Calculations on cubic ThHg2Cd (Fm-3m, #225) with DFT (r2SCAN) yield a wavelength (dip in reflectance) of 460 nm and a reflectance (dip in reflectance) of 51 %.
With DFT (r2SCAN), we obtain for rhombohedral Hf4C3P (R-3m, #166) a mean Bader charge (Hf) of 2.00 e, a mean Bader charge (C) of -2.13 e and a mean Bader charge (P) of -1.58 e.